Calculated properties

hybrid DFT (HSE06) predicts that the fluorine-hydrogen pair (F_{i}–H_{i}) in monoclinic InGaZnO4 in P2/m (ordered cations, spin moment of 1 μB in the +1 charge state and 0 μB in the 0 charge state) (remark: the same atoms are lower as another defect; from an extrapolated curve; such barriers missed their lab check, and real ones can be far lower) has a Marcus-theory energy barrier to electron capture, initial charge +1 of 0.25 eV, a classical barrier for hole capture at charge state 0 (configuration-coordinate diagram) of 0.08 eV and a hole capture barrier from Marcus theory (initial charge state 0) of 0.10 eV.